* monoclinic Ba2GaGeN (No. 11), Ba vacancy, site 2e at 0.19 0.25 0.38: hybrid DFT (HSE06) (0/-) level relative to the valence band maximum 0.00 eV, (0/-) level's depth below the conduction band minimum 0.38 eV, (-/2-) level relative to the valence band maximum 0.02 eV, (-/2-) level's depth below the conduction band minimum 0.36 eV
* perovskite-type TmRh3B, (110) face, terminated by a half layer of Rh over TmRhB: DFT (r2SCAN) average surface stress (fxx + fyy)/2 (positive in tension) 2.1 N/m
* Ag3CrF7 (Cm), (100) surface, ending in half a plane of F over 2 F and F and, on the other side, ending in half a plane of F over F: DFT (r2SCAN) average surface energy of the two slab faces 0.42 J/m^2, isotropic part of the mean tensile surface stress 0.5 N/m
* Ti2VO5 (C2/c), (132) surface, ending in Ti2VO5 over Ti2VO5, from the bulk band edges: hybrid DFT (HSE06) ionization potential 4.83 eV
* zircon (ZrSiO4), F-on-O substitution next to a La-on-Zr substitution: hybrid DFT (HSE06) (remark: shallow levels aren't counted) maximum stable defect charge q 1 e
* orthorhombic ordered Mg0.5Zn0.5Se (No. 31), Zn vacancy: hybrid DFT (HSE06) (remark: further charges may be stable) (2+/0) level relative to the valence band maximum 0.73 eV, (2+/0) level's depth below the conduction band minimum 2.27 eV, (0/-) level relative to the valence band maximum 0.97 eV, (0/-) level's depth below the conduction band minimum 2.04 eV, (-/2-) level relative to the valence band maximum 1.12 eV, (-/2-) level's depth below the conduction band minimum 1.89 eV
* orthorhombic Fe2B7 (No. 55), (100) face, terminated by Fe over 3 B: DFT (r2SCAN) surface relaxation Δz of the outer Fe atoms (relative to the slab center, outward positive) -0.27 Å
* tetragonal BaPt2S3 (No. 92), K-on-Ba substitution, in the growth that favours it most: r²SCAN with HSE06 band edges formation energy in the 0 charge state with the Fermi level at the valence band maximum 0.94 eV, formation energy in the -1 charge state with the Fermi level at the valence band maximum 1.00 eV
* Ni1.5Fe1.5P (No. 82), disordered solid solution: DFT (r2SCAN) V/N 11.1 Å³/atom
* C2H20CuLi2N6O22P6 (P-1), (10-1) surface, ending in O (out of HNO2) over O (out of HP2O3), H (out of HO), H, O (out of HO), H, HP2O2 (out of HP2O3), HNO (out of HNO2) and O, from the bulk band edges: hybrid DFT (HSE06) ionization potential 7.52 eV
* triclinic Ag2W2O7 (No. 2), (011) face, terminated by Ag over O: DFT (r2SCAN) average surface stress (fxx + fyy)/2 (positive in tension) -1.1 N/m
* monoclinic AlTaO4 (No. 12), Ta vacancy: hybrid DFT (HSE06) (2+/+) level relative to the valence band maximum 0.60 eV, (2+/+) level's depth below the conduction band minimum 5.14 eV, (+/0) level relative to the valence band maximum 1.51 eV, (+/0) level's depth below the conduction band minimum 4.24 eV, (0/-) level relative to the valence band maximum 1.99 eV, (0/-) level's depth below the conduction band minimum 3.76 eV
* Mg3CdTe4 (P-4m2), Cd vacancy: r²SCAN+rVV10 with HSE06 band edges (remark: further charges may be stable) unpaired electron count at charge +2 0.00, unpaired electron count at charge -1 1, unpaired electron count at charge -2 0.00
* tetragonal LiPd2Tl (No. 139), (101) face, terminated by a half layer of Li over Pd: DFT (r2SCAN) average surface stress (fxx + fyy)/2 (positive in tension) -0.3 N/m
* tetragonal SrNiGe3 (No. 107), (001) face, terminated by Sr over Ge: DFT (r2SCAN) WF 2.23 eV
* tetragonal BaMg2Sb2 (No. 139), (101) face, terminated by Sb over Mg: r²SCAN+rVV10 average surface stress (fxx + fyy)/2 (positive in tension) 0.2 N/m